Computed values

r2SCAN + spin-orbit coupling gives conduction electrons in Ca2Nb2O7 [No. 36] an absolute Seebeck coefficient S(T = 300 K) at doping level N = 1e+18 cm⁻³ of -627 uV/K, an absolute Seebeck coefficient S(T = 300 K) at doping level N = 1e+19 cm⁻³ of -429 uV/K, an absolute Seebeck coefficient S(T = 300 K) at doping level N = 1e+20 cm⁻³ of -238 uV/K and an absolute Seebeck coefficient S(T = 300 K) at doping level N = 1e+21 cm⁻³ of -81 uV/K.
r2SCAN+U predicts that MgNiSiO4 [Pnma] has an average on-site harmonic force constant for magnesium of 157 N/m, an average on-site harmonic force constant for nickel of 213 N/m, an average on-site harmonic force constant for silicon of 733 N/m and an average on-site harmonic force constant for oxygen of 295 N/m.